Calculated properties

1. Mg3Cu4Al7 (#12): DFT (r2SCAN) reflectance (450 nm) 76 %, reflectance (550 nm) 72 %, reflectance (633 nm) 73 %, reflectance (650 nm) 73 %
2. Y6Pt5Cu (#71): DFT (r2SCAN) reflectance (450 nm) 32 %, reflectance (550 nm) 44 %, reflectance (633 nm) 51 %, reflectance (650 nm) 52 %
3. Ti3Pd2Si3 (#63): DFT (r2SCAN) reflectance (450 nm) 47 %, reflectance (550 nm) 50 %, reflectance (633 nm) 52 %, reflectance (650 nm) 53 %
4. AgAu4Zn10 (#166): DFT (r2SCAN) reflectance (450 nm) 64 %, reflectance (550 nm) 78 %, reflectance (633 nm) 78 %, reflectance (650 nm) 80 %